Q: What does PBEsol give for the band of the O-H stretch of OH bonded to Hf (the 2nd highest in wavenumber of 3 such; one mode per cell) at the reacting site before the step Hf-O-H* + SiH(NMe2)3 → Hf-O-SiH(NMe2)2* + HNMe2 (earlier: HfCl4 binds at O-H and loses Cl as HCl, then H2O replaces the grafted group's Cl with OH, releasing HCl (three times)) on α-cristobalite SiO$_2$(101) surface with 4.9 single silanol groups per nm² (1.6 nm² surface cell) (remark: not checked against measurements; rough, from few k-points)?
A: The infrared intensity (per cell, summed over both in-plane directions) is 140 km/mol.

Q: What does PBEsol give for the band of the Ge-Si stretch of SiH bonded to two Cl and Ge (one mode per cell) at the reacting site after the step SiH2Cl2(g) → SiHCl2* + H* (at neighbouring atoms of two dimers in one row (bare Ge and bare Ge)) on clean Si(001)-2×1 (2.4 nm² cell) (remark: not checked against measurements; the product may have lower forms; rough, from few k-points)?
A: The infrared intensity (per cell, summed over both in-plane directions) is 5.0 km/mol.